Calculated properties

Crystal, Space group, Case, Functional, Density of states within about 0.4 eV of the Fermi level [states/eV per atom], Spin polarisation near the Fermi level [%], Largest spin moment on one atom [μB], Energy relative to the unstrained cell [meV/atom], "Mean in-plane stress, positive in tension [GPa]"
CoNi2Al3, P4/mmm, "+2% biaxial strain in the (001) plane, other dimensions held", LDA, 0.505, 2.44, 0.210, 10.82, 7.286